First-principles data

substitutional defect Zr_W in an unsupported 2H-WTe<sub>2</sub> sheet one monolayer thick by dielectric-dependent range-separated hybrid r²SCAN (remark: such values missed their lab check) → transition level ε(-1/-2) measured from the VBM 1.45 eV, transition level ε(-1/-2) measured down from the CBM 0.45 eV, (-1/-2) transition level referenced to vacuum -3.75 eV
silicon carbodiimide nitride (Aea2), phosphorus at the silicon position (P<sub>Si</sub>) by r²SCAN with HSE06 band edges (remark: the host's gap may be too narrow; this method missed its lab check) → transition level ε(+1/-1) measured from the VBM 3.75 eV, transition level ε(+1/-1) measured down from the CBM 2.02 eV
As2Se3 (C2/m), W on As's site, on the 4i site with 6 Se neighbours at a mean 2.68 Å by r²SCAN+rVV10 with HSE06 band edges (remark: spin-orbit coupling matters here, and is left out; less sure for a partly filled d or f shell; a charge may not be stable; this method missed its lab check) → transition level ε(+1/0) measured from the VBM 0.78 eV, transition level ε(+1/0) measured down from the CBM 0.28 eV, transition level ε(0/-1) measured from the VBM 0.81 eV, transition level ε(0/-1) measured down from the CBM 0.25 eV, transition level ε(-1/-3) measured from the VBM 0.88 eV, transition level ε(-1/-3) measured down from the CBM 0.18 eV
alpha-Al2O3 (R-3c), interstitial Au, net spin 0 μB at charge +3 and 1 μB at charge +2, in a metastable form at charge +2 by r2SCAN meta-GGA (remark: the same atoms are lower as another defect; this method missed its lab check) → transition level ε(+3/+2) measured from the VBM 1.38 eV, transition level ε(+3/+2) measured down from the CBM 5.78 eV
m-zirconium(IV) oxide, interstitial tantalum (Ta<sub>i</sub>) by HSE06 hybrid DFT (remark: a lower state may be missing; spin-orbit coupling matters here, and is left out; less sure for a partly filled d or f shell; the host's gap may be too narrow; this method missed its lab check) → transition level ε(+2/+1) measured from the VBM 4.08 eV, transition level ε(+2/+1) measured down from the CBM 1.18 eV
monoclinic hafnium(IV) oxide (P2<sub>1</sub>/c), vacancy–indium defect pair (V<sub>O</sub>–In<sub>Hf</sub>), O sublattice position coordinated by 3 Hf atoms, mean separation 2.08 Å, total spin magnetization 0 μB (charge state +1), 1 μB (charge state 0) by DD-r²SCAN (remark: one charge is never the lowest (negative U)) → transition level ε(+1/0) measured from the VBM 4.23 eV, transition level ε(+1/0) measured down from the CBM 2.35 eV
substitutional defect Rh_Mo in an unsupported 2H-MoS<sub>2</sub> sheet one monolayer thick by r²SCAN+rVV10 (remark: such values missed their lab check) → transition level ε(+2/+1) measured from the VBM -0.36 eV, transition level ε(+2/+1) measured down from the CBM 2.13 eV, (+2/+1) transition level referenced to vacuum -6.52 eV, transition level ε(+1/0) measured from the VBM 0.53 eV, transition level ε(+1/0) measured down from the CBM 1.24 eV, (+1/0) transition level referenced to vacuum -5.63 eV
normal spinel magnesium aluminium oxide, copper at the magnesium position (Cu<sub>Mg</sub>) by DD-RSH-CAM (remark: less sure for a partly filled d or f shell; the carriers may be the host's own; a charge may not be stable; the host's gap may be too wide; this method missed its lab check) → transition level ε(+3/+1) measured from the VBM 1.43 eV, transition level ε(+3/+1) measured down from the CBM 7.80 eV
Cr substitution at W paired with a neighbouring H adatom, free-standing 2D 2H-WSe<sub>2</sub> by r²SCAN+rVV10+SOC (remark: the same atoms are lower as another defect; such values missed their lab check) → transition level ε(-1/-2) measured from the VBM 2.03 eV, transition level ε(-1/-2) measured down from the CBM -0.61 eV, (-1/-2) transition level referenced to vacuum -3.06 eV
rhombohedral dibismuth tritelluride, interstitial hydrogen (H<sub>i</sub>) by r²SCAN+rVV10 with HSE06 band edges (remark: a lower state may be missing; spin-orbit coupling matters here, and is left out; this method missed its lab check) → transition level ε(+1/-1) measured from the VBM 0.66 eV, transition level ε(+1/-1) measured down from the CBM 0.19 eV
beta-carborundum, interstitial hydrogen (H<sub>i</sub>), ground-state configuration in each charge state by HSE06 hybrid DFT (remark: not checked against measurements) → transition level ε(+1/-1) measured from the VBM 1.75 eV, ∂(ε(+1/-1) − E<sub>VBM</sub>)/∂P 2 meV/GPa, pressure coefficient of the (+1/-1) transition level relative to the conduction band, as depth below the CBM -5 meV/GPa
substitutional defect Pd_W in an unsupported 2H-WS<sub>2</sub> sheet one monolayer thick by dielectric-dependent range-separated hybrid r²SCAN (remark: such values missed their lab check) → transition level ε(+1/0) measured from the VBM 0.79 eV, transition level ε(+1/0) measured down from the CBM 2.14 eV, (+1/0) transition level referenced to vacuum -5.64 eV, transition level ε(0/-1) measured from the VBM 1.92 eV, transition level ε(0/-1) measured down from the CBM 1.01 eV, (0/-1) transition level referenced to vacuum -4.51 eV
Cl adsorbed on free-standing monolayer 1T-ZrS<sub>2</sub> by HSE06 hybrid DFT (remark: such values missed their lab check) → transition level ε(+1/-1) measured from the VBM 0.95 eV, transition level ε(+1/-1) measured down from the CBM 1.10 eV, (+1/-1) transition level referenced to vacuum -6.16 eV
alpha-trisilicon tetranitride, boron at the nitrogen position (B<sub>N</sub>), Wyckoff 2a site, 3-fold coordinated by Si, mean neighbour distance 1.73 Å by DD-RSH-CAM (remark: the carriers may be the host's own; a charge may not be stable) → transition level ε(+2/+1) measured from the VBM 0.57 eV, transition level ε(+2/+1) measured down from the CBM 6.68 eV
interstitial O in a-InGaZnO<sub>4</sub> cooled at a rate of 270 K ps⁻¹, at a site where it rests at charge 0 as a peroxide ion, with O bonded to In at 2.17 Å, In at 2.23 Å, In at 2.24 Å, and O bonded to Ga at 1.90 Å, In at 2.25 Å by HSE06 (relaxed in HSE06) (remark: a learned potential made the glass; not checked against measurements, and a related check on crystals missed; one site in one model) → transition level ε(0/-2) measured from the VBM 1.37 eV
substitutional Nb on the Mo site next to Te vacancy in freestanding 2H-MoTe<sub>2</sub> monolayer by HSE06 hybrid DFT (remark: the carrier is lower when delocalised; such values missed their lab check) → transition level ε(+1/0) measured from the VBM -0.22 eV, transition level ε(+1/0) measured down from the CBM 1.79 eV, (+1/0) transition level referenced to vacuum -5.43 eV
hexagonal gallium mononitride, nitrogen–phosphorus defect pair (N<sub>i</sub>–P<sub>N</sub>), ground-state configuration in each charge state by r2SCAN meta-GGA (remark: not checked against measurements) → transition level ε(+1/0) measured from the VBM 1.19 eV, ∂(ε(+1/0) − E<sub>VBM</sub>)/∂P 20 meV/GPa, pressure coefficient of the (+1/0) transition level relative to the conduction band, as depth below the CBM 16 meV/GPa
wurtzite zinc monoxide, native oxygen interstitial (O<sub>i</sub>), ground-state configuration in each charge state by HSEsol (remark: not checked against measurements) → transition level ε(+1/0) measured from the VBM 0.58 eV, ∂(ε(+1/0) − E<sub>VBM</sub>)/∂P -19 meV/GPa, pressure coefficient of the (+1/0) transition level relative to the conduction band, as depth below the CBM 34 meV/GPa
2H-MoSe2 (P63/mmc), interstitial H by DD-RSH-CAM (remark: not checked against measurements) → transition level ε(+1/0) measured from the VBM 0.91 eV, transition level ε(+1/0) measured down from the CBM 0.48 eV
diamond cubic elemental silicon, substitutional silver atom (Ag<sub>Si</sub>), total spin moment of 2 μB in the +1 charge state and 1 μB in the 0 charge state by DD-r²SCAN (remark: the spin is unsure) → transition level ε(+1/0) measured from the VBM 0.26 eV, transition level ε(+1/0) measured down from the CBM 0.89 eV; vs experiment: Si (Fd-3m): defect level above the valence band 0.32 eV (for Ag, donor), defect level below the conduction band 0.79 eV (for Ag, donor)
cubic zinc telluride, tantalum at the zinc position (Ta<sub>Zn</sub>) by DD-RSH-CAM (remark: spin-orbit coupling matters here, and is left out; less sure for a partly filled d or f shell; a charge may not be stable) → transition level ε(-1/-2) measured from the VBM 2.77 eV, transition level ε(-1/-2) measured down from the CBM 0.04 eV
ferroelectric LiTaO3 (R3c), W on Ta's site by r²SCAN with HSE06 band edges (remark: spin-orbit coupling matters here, and is left out; less sure for a partly filled d or f shell; a charge may not be stable; the host's gap is unsure) → transition level ε(0/-1) measured from the VBM 4.44 eV, transition level ε(0/-1) measured down from the CBM 1.00 eV, transition level ε(-1/-2) measured from the VBM 4.67 eV, transition level ε(-1/-2) measured down from the CBM 0.77 eV
tetragonal magnesium difluoride, nitrogen at the fluorine position (N<sub>F</sub>) by HSE06 hybrid DFT (remark: a charge may not be stable; the host's gap may be too narrow) → transition level ε(+3/+2) measured from the VBM 2.14 eV, transition level ε(+3/+2) measured down from the CBM 7.32 eV, transition level ε(+2/+1) measured from the VBM 2.36 eV, transition level ε(+2/+1) measured down from the CBM 7.10 eV, transition level ε(+1/0) measured from the VBM 2.59 eV, transition level ε(+1/0) measured down from the CBM 6.87 eV
S-substitutional O in freestanding ML 1T-SnS<sub>2</sub> by r²SCAN+rVV10 (remark: such values missed their lab check) → transition level ε(+2/0) measured from the VBM -0.44 eV, transition level ε(+2/0) measured down from the CBM 2.39 eV, (+2/0) transition level referenced to vacuum -7.55 eV
quartz (silicon(IV) oxide) (P3<sub>2</sub>21), vanadium at the silicon position, total spin moment of 0 μB in the +1 charge state and 1 μB in the 0 charge state by r2SCAN meta-GGA (remark: this method missed its lab check) → transition level ε(+1/0) measured from the VBM 2.50 eV, transition level ε(+1/0) measured down from the CBM 4.11 eV
zinc-blende gallium monoarsenide (F-43m), cadmium at the gallium position (Cd<sub>Ga</sub>) by r²SCAN with HSE06 band edges + a hydrogenic model with r²SCAN's band mass (remark: spin-orbit coupling matters here, and is left out; this method missed its lab check) → transition level ε(0/-1) measured from the VBM 0.03 eV, transition level ε(0/-1) measured down from the CBM 1.33 eV; vs experiment: GaAs (F-43m): defect level above the valence band 0.03 eV (for Cd, simple acceptor); GaAs (zincblende, F-43m): defect level above the valence band 0.035 eV (for Cd, acceptor)
hafnium zirconate (Pc), zirconium-site vacancy (V<sub>Zr</sub>), total magnetic moment 0 μB for q = -2 and 1 μB for q = -3, metastable configuration at q = -2 by HSE06 hybrid DFT (remark: one charge is never the lowest (negative U)) → transition level ε(-2/-3) measured from the VBM 1.73 eV, transition level ε(-2/-3) measured down from the CBM 3.89 eV
diamond-cubic germanium (Fd-3m), substitutional ruthenium atom (Ru<sub>Ge</sub>), total spin moment of 0 μB in the 0 charge state and 1 μB in the -1 charge state by HSE06 hybrid DFT → transition level ε(0/-1) measured from the VBM 0.76 eV, transition level ε(0/-1) measured down from the CBM 0.04 eV
B-ditantalum pentoxide (C2/c), boron at the tantalum position (B<sub>Ta</sub>) by DD-RSH-CAM (remark: the carriers may be the host's own; a charge may not be stable) → transition level ε(+4/+3) measured from the VBM 1.00 eV, transition level ε(+4/+3) measured down from the CBM 4.66 eV
Rh substituting for Pd in freestanding pentagonal-structured monolayer PdS<sub>2</sub> by dielectric-dependent range-separated hybrid r²SCAN (remark: a charge is only barely stable; such values missed their lab check) → transition level ε(+1/0) measured from the VBM 0.06 eV, transition level ε(+1/0) measured down from the CBM 2.69 eV, (+1/0) transition level referenced to vacuum -6.46 eV
cubic AsB (F-43m), Cu dopant on a B site by r²SCAN with HSE06 band edges + a polaron self-interaction correction (remark: less sure for a partly filled d or f shell; may be too deep; this method missed its lab check) → transition level ε(-1/-2) measured from the VBM 1.42 eV, transition level ε(-1/-2) measured down from the CBM 0.41 eV
zinc-blende gallium(III) antimonide, tin at the antimony position (Sn<sub>Sb</sub>) by DD-RSH-CAM (remark: an unsure finite-size correction; spin-orbit coupling matters here, and is left out; may be too deep; this method missed its lab check) → transition level ε(0/-1) measured from the VBM 0.16 eV, transition level ε(0/-1) measured down from the CBM 0.85 eV